Simulation summary

the reaction Ru(tmm)(CO)3(g) + 4 (CH3)2NNH2(g) → Ru(s) + 4 CH3NCH2(g) + 4 HCN(g) + 3 CO(g) + 7 H2(g), tmm: trimethylenemethane by CCSD(T) with measured sublimation enthalpies => reaction enthalpy at 298 K 5.96 eV
reaction MoH2Cp2(g) + 20 H2O(g) → Mo(s) + 10 CO2(g) + 26 H2(g) by CCSD(T) with measured sublimation enthalpies => reaction enthalpy at 298 K 7.09 eV
reaction Rh(C2H4)2(acac)(g) + 8 N2O(g) → Rh(s) + 2 C2H4(g) + 5 CO2(g) + 7/2 H2(g) + 8 N2(g), acac: acetylacetonate by ωB97M-V with measured sublimation enthalpies (remark: this method missed its lab check) => reaction enthalpy at 298 K -23.89 eV